Calculated properties

| formula | system | functional | remark | result |
|---|---|---|---|---|
| Σ5 (210)[001] symmetric tilt grain boundary of Cu3Au-type Al<sub>3</sub>Sc with substitutional Mg on Sc sites | 2.68 solute atoms per nm² | r2SCAN | - | d<sub>min</sub>(Mg-Al) 2.87 angstrom; normal expansion relative to the clean grain boundary -0.01 angstrom |
| substitutional Mg on Ni sites at the Σ3 (112)[1-10] STGB in CsCl-structured NiAl | 4.98 solute atoms per nm² | r2SCAN | the solute changed the boundary's structure | d<sub>min</sub>(Mg-Al) 2.50 angstrom; d<sub>min</sub>(Mg-Ni) 2.51 angstrom; Bader-analysis charge state of the magnesium solute (negative = electrons gained) 1.57 e; normal expansion relative to the clean grain boundary 0.25 angstrom |